Calculated properties

PBEsol ΔSCF on r2SCAN+rVV10 geometries gives a surface Mo atom (bonded to O and 10 Mo, and to Cl of the adsorbate; 1.1 Å below the adsorbate-free surface's top heavy atom; one of 2 alike) beside intact adsorbed HfCl4 on Mo(110)-(2×1) with 0.5 ML of O in threefold hollow sites (0.89 nm⁻² coverage) (remark: its lab check passed, but had no case like this; at best metastable, as a reacted form is lower) a Mo 3d5/2 binding energy (referenced to the Fermi level, calibrated to one measured line) of 227.97 eV and a ΔEB(Mo 3d5/2) relative to the substrate line of 0.08 eV.